DFT results

| compound | space group | system | theory | substitution energy [eV] |
|---|---|---|---|---|
| ZrSi2 | C2/c | zinc substitutional on silicon (next to 2 Si and 6 Zr), 1 out of 20 | r2SCAN | 0.2 |
| Cs2MgCdP2 | P-4m2 | antimony substitutional on cadmium, 1 out of 8 | HSE06 | 2.4 |